Calculations on CoRuIr₂O₈ (Cmmm, no. 65) with r2SCAN+U yield a magnetic moment of 0.00 μB/atom. With r2SCAN+rVV10, we obtain for C₈H₁₆CuN₄O₂ (P1̄, no. 2) a magnetic moment of 0.00 μB/atom.